Computed values

Compound, Case, Functional, Remark, O 1s XPS binding energy shift (initial-state approximation) referenced to the mean of all O sites in the defect-free film [eV], "ΔEB(O 1s, initial state) with respect to the same site in the defect-free cell [eV]"
a-InZnO (In:Zn = 5:1), "O atom (bonded to 2 In and 1 Zn; 3.80 Å from the defect) at interstitial H (charge -1; as a hydroxyl; nearest metals Zn at 2.3 Å, Zn at 2.6 Å, In at 2.7 Å, In at 2.7 Å and In at 3.0 Å)", r2SCAN, "not checked against measurements; a learned potential made the glass; it may ionize in a larger cell; metals trap two of the electrons, and in HSE06 such forms are almost never as stable as charge +1; includes a lasting rearrangement of the glass; without the cell's charged background, about 0.2 eV higher per unit of positive charge; with the core hole its sign may differ", 0.20, 0.02
amorphous In-Ga-Zn oxide (In:Ga:Zn = 5:1:6), "O atom (bonded to 3 In and 1 Zn; 3.94 Å from the defect) at an O vacancy with one H 2.4 Å away (charge -1; as H on metal; the missing O was bonded to 1 In and 2 Zn; the metals nearest to the vacant site are Zn at 1.5 Å, Zn at 1.6 Å, In at 2.4 Å, Zn at 2.8 Å and Zn at 2.9 Å)", r2SCAN, "not checked against measurements; a learned potential made the glass; it may ionize in a larger cell; metals trap two of the electrons, and in HSE06 such forms are almost never as stable as charge +1; without the cell's charged background, about 0.2 eV higher per unit of positive charge; with the core hole its sign may differ", 0.07, 0.11
amorphous indium gallium zinc oxide with an atomic ratio of In:Ga:Zn = 2:1:2, "O atom (bonded to 3 In and 1 Zn; 3.76 Å from the defect) at interstitial H (charge -1; as a hydroxyl; nearest metals In at 2.6 Å, In at 2.7 Å, Ga at 2.7 Å, In at 2.8 Å and In at 3.0 Å)", r2SCAN, "not checked against measurements; a learned potential made the glass; it may ionize in a larger cell; metals trap two of the electrons, and in HSE06 such forms are almost never as stable as charge +1; includes a lasting rearrangement of the glass; without the cell's charged background, about 0.2 eV higher per unit of positive charge; with the core hole its sign may differ", -0.03, 0.12
a-InGaO (In:Ga = 2:1), "O atom (bonded to 3 In; 2.85 Å from the defect) at an O vacancy (charge 0; the missing O was bonded to 2 In and 1 Ga; nearest metals Ga at 1.5 Å, In at 1.9 Å, In at 2.4 Å, In at 3.2 Å and Ga at 3.3 Å)", r2SCAN, not checked against measurements; a learned potential made the glass; with the core hole its sign may differ, 0.03, 0.06
a-InGaO (In:Ga = 1:5), "O atom (bonded to 3 Ga; 2.65 Å from the defect) at an O vacancy (charge 0; the missing O was bonded to 3 Ga; nearest metals Ga at 1.4 Å, Ga at 1.7 Å, Ga at 2.1 Å, Ga at 3.1 Å and Ga at 3.6 Å)", r2SCAN, not checked against measurements; a learned potential made the glass; with the core hole its sign may differ, 0.08, 0.22
a-GaZnO (Ga:Zn = 5:1), "O atom (bonded to 2 Ga and 1 Zn; 3.43 Å from the defect) at an O vacancy holding two H (charge +2; as one H on metal and a hydroxyl; the missing O was bonded to 2 Ga and 1 Zn; nearest metals Ga at 1.8 Å, Ga at 2.1 Å, Zn at 2.5 Å, Ga at 2.9 Å and Ga at 3.1 Å)", r2SCAN, "not checked against measurements; a learned potential made the glass; without the cell's charged background, about 0.2 eV higher per unit of positive charge; with the core hole its sign may differ", 0.01, 0.10
a-InGaO (In:Ga = 1:2), "O atom (bonded to 1 In and 2 Ga; 2.32 Å from the defect) at interstitial H (charge -1; as H on metal; nearest metals Ga at 1.6 Å, Ga at 1.8 Å, Ga at 2.9 Å, Ga at 3.1 Å and In at 3.2 Å)", r2SCAN, "not checked against measurements; a learned potential made the glass; usually not the lowest form at this charge; includes a lasting rearrangement of the glass; without the cell's charged background, about 0.2 eV higher per unit of positive charge; with the core hole its sign may differ", 0.25, -0.32
a-InZnO (In:Zn = 1:5), "O atom (bonded to 2 In and 2 Zn; 2.83 Å from the defect) at interstitial H (charge -1; as H on metal; nearest metals Zn at 1.7 Å, In at 1.9 Å, Zn at 2.7 Å, Zn at 2.8 Å and Zn at 3.0 Å)", r2SCAN, "not checked against measurements; a learned potential made the glass; usually not the lowest form at this charge; includes a lasting rearrangement of the glass; without the cell's charged background, about 0.2 eV higher per unit of positive charge; with the core hole its sign may differ", -0.06, 0.13
amorphous indium gallium zinc oxide with an atomic ratio of In:Ga:Zn = 1:4:1, "O atom (bonded to 3 Ga and 1 Zn; 2.96 Å from the defect) at interstitial H (charge -1; as H on metal; nearest metals Ga at 1.7 Å, Zn at 1.8 Å, Ga at 2.8 Å, Ga at 3.0 Å and Ga at 3.1 Å)", r2SCAN, "not checked against measurements; a learned potential made the glass; usually not the lowest form at this charge; without the cell's charged background, about 0.2 eV higher per unit of positive charge; with the core hole its sign may differ", -0.07, 0.01
amorphous In-Ga-Zn oxide (In:Ga:Zn = 1:3:6), "O atom (bonded to 2 In and 2 Zn; 2.58 Å from the defect) at an O vacancy with one H 2.3 Å away (charge -1; as H on metal; the missing O was bonded to 1 Ga and 3 Zn; the metals nearest to the vacant site are Ga at 1.5 Å, Zn at 1.7 Å, Zn at 1.7 Å, Zn at 2.6 Å and In at 3.4 Å)", r2SCAN, "not checked against measurements; a learned potential made the glass; metals trap two of the electrons, and in HSE06 such forms are almost never as stable as charge +1; without the cell's charged background, about 0.2 eV higher per unit of positive charge; with the core hole its sign may differ", -0.22, -0.14
amorphous In-Ga-Zn oxide (In:Ga:Zn = 2:1:3), "O atom (bonded to 1 In, 1 Ga and 1 Zn; 3.88 Å from the defect) at an O vacancy holding one H (charge +1; as H on metal; the missing O was bonded to 1 In and 2 Zn; nearest metals Zn at 1.8 Å, In at 2.0 Å, Zn at 2.6 Å, Zn at 3.4 Å and Zn at 3.4 Å)", r2SCAN, "not checked against measurements; a learned potential made the glass; without the cell's charged background, about 0.2 eV higher per unit of positive charge; with the core hole its sign may differ", -0.01, 0.03
amorphous In-Ga-Zn oxide (In:Ga:Zn = 1:2:1), "O atom (bonded to 1 In and 2 Ga; 3.29 Å from the defect) at interstitial H (charge +1; as a hydroxyl; nearest metals Ga at 2.5 Å, Zn at 2.5 Å, Zn at 2.6 Å, In at 2.8 Å and Ga at 3.0 Å)", r2SCAN, "not checked against measurements; a learned potential made the glass; without the cell's charged background, about 0.2 eV higher per unit of positive charge; with the core hole its sign may differ", -0.11, 0.03